Computed values

- WMoSe2S2 (P-6m2), 2 + 2 superlattice: PBE+D3(BJ) C33 66.32 GPa, C44 22.49 GPa, highest zone-center phonon frequency of the computed cell 455.2 1/cm, Poisson's ratio ν_H in the Hill approximation 0.196
- ordered Cd0.25Hg0.25Zn0.5Te (P3m1), 1 + 1 superlattice: DFT-LDA C33 94.30 GPa, C44 15.98 GPa
- Ge2W (I4/mmm): GGA-PBE C33 352.5 GPa, C44 139.4 GPa, Poisson's ratio ν_H in the Hill approximation 0.194, longitudinal wave speed c_L in a polycrystal 5.442 km/s, speed of sound (shear waves, polycrystal) 3.353 km/s, Debye temperature from elastic wave velocities 442.4 K
- Mo3Nb (P4/mmm): optB88-vdW C33 421.9 GPa, C44 83.63 GPa, highest zone-center phonon frequency of the computed cell 249.9 1/cm
- InGaPAs (P-4m2), 2 + 2 superlattice: GGA-PBEsol C33 103.2 GPa, C44 46.31 GPa, Poisson's ratio ν_H in the Hill approximation 0.273, empirically estimated Vickers hardness 5.503 GPa, longitudinal wave speed c_L in a polycrystal 4.813 km/s, speed of sound (shear waves, polycrystal) 2.690 km/s
- AsMg3P (P-3m1), 2 + 2 superlattice: GGA-PBEsol C33 98.67 GPa, C44 30.29 GPa, Poisson's ratio ν_H in the Hill approximation 0.302, longitudinal wave speed c_L in a polycrystal 5.739 km/s, speed of sound (shear waves, polycrystal) 3.059 km/s, Debye temperature from elastic wave velocities 374.2 K
- SSeTiW (P3m1): GGA-PBE C33 306.3 GPa, C44 129.5 GPa, highest zone-center phonon frequency of the computed cell 326.1 1/cm
- Sn6SiGe (P-4m2), 1 + 1 superlattice: GGA-PBEsol C33 73.48 GPa, C44 31.69 GPa, Poisson's ratio ν_H in the Hill approximation 0.273, empirically estimated Vickers hardness 3.885 GPa, longitudinal wave speed c_L in a polycrystal 3.903 km/s, speed of sound (shear waves, polycrystal) 2.181 km/s